Calculated properties

Crystal  Case  Method  Closest Ti-Al approach [angstrom]  Closest Ti-Ni approach [angstrom]  Bader-analysis charge state of the titanium solute (negative = electrons gained) [e]  Grain boundary expansion relative to the clean boundary, measured along the boundary normal [angstrom]
Σ7 (321) symmetric tilt boundary about [$\bar{1}$11] in CsCl-type NiAl with titanium in place of nickel  segregant areal density 3.26 nm^-2  r²SCAN  2.51  2.52  0.86  0.18